At the r2SCAN level, interstitially incorporated In in amorphous SiO2 (charge state q = +2, lowest-energy site per supercell, averaged over supercells) (remark: this method missed its lab check; a learned potential made the glass) shows a nearest-neighbor distance of In of 2.20 angstrom.
At the r2SCAN level, atomic In incorporated interstitially in silicon-rich a-SiN:H ([H] = 13 at.%) (charge state q = +1, lowest-energy site per supercell, averaged over supercells) (remark: this method missed its lab check; the glass is a bond-switching model) shows a nearest-neighbor distance of In of 2.45 angstrom.
At the r2SCAN level, In_Ga at an (a+c)-type threading mixed dislocation in gallium nitride (GaN) (P6_3mc, no. 186) (1/3⟨11-23⟩(1-100) slip system, dislocation line along [0001], lowest-energy core configuration found, 1 defect per 10.4 Å of dislocation length) shows a nearest-neighbour distance of In in the bulk, charge state 0 of 2.11 angstrom, a Lowdin charge of In, bulk defect in charge state 0 of 0.99 e and a relaxation volume in the bulk, charge state 0 of 7.5 Å^3.
At the r2SCAN level, In_Hf at the (0001) I2 stacking fault in hafnium (Hf) (P6_3/mmc, no. 194) shows a nearest-neighbour distance of In at the site closest to the fault plane of 3.16 angstrom, a d_NN(In) far from the fault of 3.135 angstrom and a V_rel (far from the fault) of -1.6 Å^3.
At the r2SCAN level, an extra In atom in fluorosilicate glass (SiOF) with 7% F (charge +3, mean over cells' lowest sites) (remark: this method missed its lab check; the glass is a bond-switching model) shows a nearest-neighbor distance of In of 2.15 angstrom.
According to PBEsol, W-site In impurity at the edge dislocation (b = 1/2⟨111⟩) in tungsten (W) (Im-3m, no. 229) (slip vector 1/2⟨111⟩ on (110), line sense along ⟨112⟩, one defect per 7.7 Å of dislocation length) has a d_NN(In) at the dislocation core of 2.77 angstrom, a net charge of In at the dislocation core from Löwdin population analysis of -0.77 e, a distance r from the core center, most stable site of 1.8 angstrom and an excess Voronoi cell volume at its preferred segregation site in the solute-free core of 16.7 %.
According to r2SCAN, In substituting for Al at the unstable stacking fault for 1/6[11-2] slip on (111) in aluminum (Al) (Fm-3m, no. 225) has a nearest-neighbour distance of In at the site closest to the fault plane of 2.861 angstrom, a d_NN(In) far from the fault of 2.889 angstrom and a V_rel (far from the fault) of 9.6 Å^3.
At the r2SCAN level, interstitially incorporated In in amorphous Si2N2O (charge state q = +1, lowest-energy site per supercell, averaged over supercells) (remark: this method missed its lab check; a learned potential made the glass) shows a nearest-neighbor distance of In of 2.49 angstrom.
According to r2SCAN, an interstitial In in organosilicate glass (SiCOH) where methyl groups number one-third of the Si atoms (charge state q = 0, lowest-energy site per supercell, averaged over supercells) (remark: this method missed its lab check; the glass is a bond-switching model) has a nearest-neighbor distance of In of 2.92 angstrom.
According to r2SCAN, In on Zr's site at the I2 stacking fault on (0001) in Zr (P63/mmc) has a nearest-neighbour distance of In at the site closest to the fault plane of 3.179 angstrom, a d_NN(In) far from the fault of 3.164 angstrom and a V_rel (far from the fault) of -3.3 Å^3.
According to r2SCAN, substitutional In on the Si site at the 30° Shockley partial dislocation in silicon (Si) (Fd-3m, no. 227) (Burgers vector 1/6⟨112⟩, line along ⟨110⟩, glide plane (111), core structure: glide set, with its core atoms paired along the line, one defect per 15.4 Å of line) has a nearest-neighbor distance of In at the dislocation core, charge state -1 of 2.52 angstrom, a Löwdin charge on In at the dislocation core in charge state -1 of -0.05 e, a distance r from the core center, most stable site, charge state -1 of 3.3 angstrom and an excess Voronoi volume, in the undecorated dislocation core, of the lowest-energy site for defect charge -1 of 5.3 %.
According to r2SCAN, In_Si at a 30° Si-core Shockley partial on the (0001) basal plane of silicon carbide (SiC) (P6_3mc, no. 186) (4H polytype, Burgers vector 1/3⟨1-100⟩, line along ⟨11-20⟩, glide plane (0001), core structure: glide set, with its core atoms paired along the line, one defect per 12.3 Å of line) has a nearest-neighbour distance of In in the bulk, charge state -1 of 2.12 angstrom and a Lowdin charge of In, bulk defect in charge state -1 of 0.66 e.